We ran r2SCAN on Ni2Mn2AsP [P-4m2] and found that its formation energy from the elements is -0.44 eV per atom.
We ran HSE06 on NaCaAs [F-43m] and found that its net magnetization is 0.00 μ_B/atom.
We ran PBE on CeFe5P3 [Cmcm] and found that its maximum magnetic moment on an individual atom is 2.10 Bohr magnetons, its volume magnetization μ_0M is 0.00 T, its abs(P(E_F)) is 0.0 % and its energy gain of the FM state over the most stable alternative spin configuration is -11 meV per magnetic atom.
When 6H-perovskite MgBa3Sb2O9 is calculated with HSE06, the calculated lowest direct bandgap is 4.82 eV.